Computed values

BEEF-vdW gives a neutral Mg-on-Sn antisite in Mg2Rh4SnGe in P4/mmm (32-atom cell) an electronic density of states near the Fermi level (within about 0.4 eV) of 0.305 states/eV per atom.
rMS-RPBEl predicts that a germanium atom occupying a silicon lattice site (next to 1 Ni, 1 Si and 7 Zr) in Zr$_{3}$NiSi$_{3}$ in C2/m, #12 (8.33% Ge doping) has an electronic density of states near the Fermi level (within about 0.4 eV) of 0.482 states/eV per atom.
r2SCAN predicts that VCr$_{2}$Pd in Ama2, #40 (remark: doubtful: the cells may be in different spin or electronic states, so their differences needn't come from the stated change) has an electronic density of states near the Fermi level (within about 0.4 eV) of 0.856 states/eV per atom and an alloy formation enthalpy from the Pm$\bar{3}$n parent compounds Cr$_{3}$Pd and V$_{3}$Pd of -133.3 meV atom⁻¹.
HSE06 predicts that B substituting for Al in NiAs-type AlAs in P63/mmc (1 in 18) has an electronic density of states near the Fermi level (within about 0.4 eV) of 0.171 states/eV per atom.
PBEsol gives a neutral scandium vacancy (site 1 of 3) in Sc$_{5}$Sb$_{4}$Bi in Immm, #71 (calculated in a cell of 30 atoms) an electronic density of states near the Fermi level (within about 0.4 eV) of 0.373 states/eV per atom.
TM predicts that ZrRuNiIn in F$\bar{4}$3m, #216 has an electronic density of states near the Fermi level (within about 0.4 eV) of 0.676 states/eV per atom.
PBEsol predicts that RhCoAl2 in P4/mmm has an electronic density of states near the Fermi level (within about 0.4 eV) of 0.394 states/eV per atom, a degree of spin polarisation around E$_{F}$ of 4.68 % and a largest atomic spin magnetic moment of 0.182 μ_B.
mBEEF predicts that a neutral barium vacancy in BaYPt$_{2}$P$_{2}$ in P$\bar{3}$m1, #164 (calculated in a cell of 24 atoms) has an electronic density of states near the Fermi level (within about 0.4 eV) of 0.503 states/eV per atom.